{"compound": "TiTaW2", "space_group": "Pmmm", "method": "PET-OMAD-S (machine-learned potential)", "volume [Å³ per atom]": 16}